Simulation summary

formula, space group, method, remark, result
TlAgTe(001) grown on Si(111), -, r²SCAN+rVV10 with HSE06 band edges, -, barrier height for holes going from TlAgTe to Si 0.0289 eV; barrier height for electrons going from Si to TlAgTe -0.207 eV
Ge–GaAs0.75Sb0.25 heterointerface grown on In0.25Ga0.75As(110), -, HSE06 with spin–orbit coupling, -, barrier height for holes going from Ge to GaAs0.75Sb0.25 0.380 eV; calculated Eg(Ge) 0.340 eV; calculated Eg(GaAs0.75Sb0.25) 0.862 eV
Pd3Ti/Al2O3, -, r²SCAN with HSE06 band edges, a learned potential made the glass; doubtful, hole barrier height 3.84 eV
MgF2(100) grown on MgWO4(010), -, r²SCAN+rVV10 with HSE06 band edges, -, barrier height for holes going from MgF2 to MgWO4 -2.40 eV; barrier height for electrons going from MgWO4 to MgF2 2.42 eV
NdSe(100)/CuCrO2(1-102) contact, -, r²SCAN+rVV10 with HSE06 band edges, this method failed a lab check: a barrier's change between two metals on one substrate; 4f levels left out, electron barrier height 1.03 eV; hole barrier height 2.23 eV
β-Al0.5In0.25Ga1.25O3–β-Al1.5Ga0.5O3 heterointerface grown on β-Al0.5Ga1.5O3(010), -, a dielectric-dependent hybrid with spin–orbit coupling, -, barrier height for electrons going from β-Al0.5In0.25Ga1.25O3 to β-Al1.5Ga0.5O3 1.31 eV; calculated Eg(β-Al0.5In0.25Ga1.25O3) 5.21 eV; calculated Eg(β-Al1.5Ga0.5O3) 6.78 eV
Bi2Re2O9, I4/mmm, r2SCAN meta-GGA, -, "ε_misfit (best symmetry-preserving match, cubic LaAlO3(001)) 0.90 %; smallest coincidence cell area on a cubic LaAlO3(001) substrate with at most 2% lattice mismatch 14 Å²; film strain for the best simple lattice match to cubic LaAlO3(001) without symmetry breaking 0.90 %; epitaxial strain on cubic LaAlO3(001) (best simple lattice match) 0.9 %"
Fm-3m Cu(110) on P6/mmm NbB2(10-11), -, r²SCAN+rVV10, -, W_sep 2.83 J m-2; d_min (film–substrate) 1.96 Å; work function difference (Cu minus NbB2) 0.149 eV
Zn4In2O7, "P6_3/mmc, no. 194", HSE06 hybrid DFT, -, calculated energy band gap 2.27 eV
BaF2(110) grown on Cu2CdGeTe4(110), -, r²SCAN+rVV10 with HSE06 band edges, -, barrier height for holes going from BaF2 to Cu2CdGeTe4 -4.45 eV; barrier height for electrons going from Cu2CdGeTe4 to BaF2 3.86 eV
RuP2(001)/cubic HfO2(111) interface, -, r²SCAN+rVV10, -, W_sep 1.24 J m-2; d_min (film–substrate) 1.71 Å; potential step due to the interface dipole 0.776 eV
CoGe2(110)/CuAlSe2(101) interface, -, r²SCAN+rVV10, -, d_min (film–substrate) 2.22 Å; potential step due to the interface dipole -0.133 eV
Os(0001) on Ga2O3(010) (β-gallia structure), -, r²SCAN+rVV10 with HSE06 band edges, -, electron barrier height 1.13 eV
rhombohedral Al2O3(01-12)/AlN(10-10) interface, -, r²SCAN+rVV10, -, W_sep 1.60 J m-2; d_min (film–substrate) 1.85 Å; potential step due to the interface dipole -0.115 eV
BeO(11-20) grown on MgAl2C2(10-11), -, r²SCAN+rVV10 with HSE06 band edges, -, barrier height for holes going from BeO to MgAl2C2 -4.32 eV; barrier height for electrons going from MgAl2C2 to BeO 2.75 eV
P63/mmc NbSe2(0001) on P-3m1 Ta2C(0001), -, r²SCAN+rVV10, -, W_sep 2.52 J m-2; d_min (film–substrate) 2.56 Å; work function difference (NbSe2 minus Ta2C) 0.774 eV